Simulation summary

WRh2Cu (I4/mmm)
functional: r²SCAN
unit-cell edge length a: 3.883 Å
unit-cell parameter c: 7.234 Å
ρ_calc: 13.80 g/cm3
⟨dNN⟩: 2.653 Å
shortest interatomic distance d_min: 2.653 Å

Pd12Ag3Ge (P4/mmm), neutral antisite Ge on the Pd sublattice (site 1 of 5), 32-atom supercell, elemental reference states
functional: r2SCAN+SOC
remark: doubtful: it includes the strain energy of another functional's geometry
energy of formation: -1.10 eV

Sr2Pd2Ga (C2/c), (010) surface, 11.9 Å film
functional: r²SCAN
⟨dNN⟩: 2.755 Å
geometric slab thickness excluding atomic radii: 10.79 Å
shortest interatomic distance d_min: 2.454 Å

Rh2S3 (Pbcn), (010) surface, 11.9 Å film
functional: HISS
IP: 6.43 eV

La5IrGa2 (Pbam), neutral La vacancy (next to 2 Ir), 32-atom supercell, elemental reference states
functional: vdW-DF
remark: doubtful: it includes the strain energy of another functional's geometry
energy of formation: 1.64 eV

AuBiAs (P213), (001)-oriented surface, 9.8 Å slab
functional: r2SCAN+rVV10
specific surface energy: 0.58 J/m2

Ba2MgH6 (Fm-3m)
functional: r²SCAN
unit-cell edge length a: 8.090 Å

CaTlI3 (P21/m), nanosheet, N = 2 layers
functional: vdW-DF-cx
IP: 5.75 eV